Computed values

compound	symmetry	case	method	remark	surface energy [J m⁻²]
AuCu2NiSn2	C2/m	(100) surface, 19.5 Å film	r²SCAN+rVV10	-	1.13
HfPd2Si2(100) slab	I4/mmm	7.8 Å film	r²SCAN	-	1.85
MgZrIrAl(110) slab	F-43m	11.3 Å film	PET-MAD-S 1.6 (machine-learned potential)	-	1.26
MgHfSb(001) slab	P4/nmm	22.0 Å film	PBEsol+SOC	doubtful: it includes the strain energy of another functional's geometry	0.65
Y5Pd4In	P4/mmm	(110) surface, 4.9 Å film	r²SCAN+SOC	doubtful: it includes the strain energy of another functional's geometry	1.02
Nb5WMn4(110) slab	P4/mmm	6.5 Å film	r²SCAN	doubtful: the cells may be in different spin or electronic states, so their differences needn't come from the stated change	2.23
TiW2Mn(110) slab	F-43m	8.6 Å film	MACE-MPA-0 (machine-learned potential)	-	2.65
ScRhCuAl(110) slab	F-43m	6.5 Å film	r²SCAN	-	1.47
β-platinum(IV) oxide(110) slab	Pnnm	6.4 Å film	HSE12	doubtful: it includes the strain energy of another functional's geometry	1.67
SrMgAg2Zn2(11-20) slab	P-3m1	9.0 Å film	PET-MAD-S 1.6 (machine-learned potential)	-	0.85
double perovskite Ca2ScSbO6(010) slab	-	5.6 Å film	HISS+SOC	doubtful: it includes the strain energy of another functional's geometry	1.42
Nb3MoRu2(010) slab	Cmmm	13.4 Å film	HISS	doubtful: it includes the strain energy of another functional's geometry	2.68
Ag2ClF2	Fddd	(001) surface, 4.7 Å film	SevenNet-l3i5 (machine-learned potential)	-	0.13
Ga2AlNP2(100) slab	I-4m2	7.3 Å film	PET-OMat-S (machine-learned potential)	-	0.75
LaPb	I41/amd	(001) surface, 5.5 Å film	LDA	doubtful: it includes the strain energy of another functional's geometry	0.68
TaCu2Al	P4/mmm	(110) surface, 6.1 Å film	TM	doubtful: it includes the strain energy of another functional's geometry	2.30
HfAs(110) slab	Cmcm	10.0 Å film	MS0	doubtful: it includes the strain energy of another functional's geometry	1.68
Sc3PdNi2(110) slab	P4/mmm	4.5 Å film	HSE06	doubtful: it includes the strain energy of another functional's geometry	1.24
Ta3Mo5	I4mm	(100) surface, 4.5 Å film	HSE06	doubtful: it includes the strain energy of another functional's geometry	3.10
Sr2TeH2(100) slab	I4/mmm	8.2 Å film	PBEsol	-	0.86
MgCd2Zn2Se5	R3m	(11-20) surface, 8.3 Å film	MACE-MPA-0 (machine-learned potential)	-	0.28
TiAlNb2C4(010) slab	C2/m	7.7 Å film	r²SCAN	-	3.33
dicalcium cuprate(100) slab	Immm	6.5 Å film	r²SCAN	-	1.49
Nb2Ir2In(100) slab	P4/mbm	7.7 Å film	HSE06	doubtful: it includes the strain energy of another functional's geometry	2.44